First-principles data

At the optB88-vdW//rev-vdW-DF2 level, SiH3CH3* ⟶ CH3* + SiH3* on Ni/Si-terminated NiSi(111) with a Cp areal density of 1.9 per nm² (surface cell area 1.54 nm²) (remark: the same calculation in rev-vdW-DF2 missed its lab check on clean surfaces' barriers; only an estimate, as no saddle converged) shows a reverse barrier height, Eb,rev, from products at infinite separation on the surface of 2.32 eV and an ETS − E(gas-phase reactant) of 0.60 eV.

At the optB88-vdW//rev-vdW-DF2 level, the reaction CH4* → CH3* + H* on Ru/Si-terminated CsCl-type RuSi(110) precovered with 8.2 CH3 per nm² (surface cell area 0.97 nm²) (remark: the same calculation in rev-vdW-DF2 missed its lab check on clean surfaces' barriers; the surface itself rearranges; the layer rearranges into a higher form than its reference, and a lower one may exist; the barrier may be too high, as the path starts above the reactants' lowest state) shows a reverse barrier height, Eb,rev, from products at infinite separation on the surface of 0.59 eV.